{"compound": "Sr2MnVO6", "space_group": "P4/mmm", "method": "DFT-PBEsol", "formation energy [eV/atom]": -2.66}
{"compound": "Bi2 Ca1 Mg2", "space_group": "P-3m1", "method": "PET-MAD-S 1.6 (machine-learned potential)", "remark": "without LO-TO splitting", "highest-frequency Γ mode without LO–TO splitting [cm⁻¹]": 230}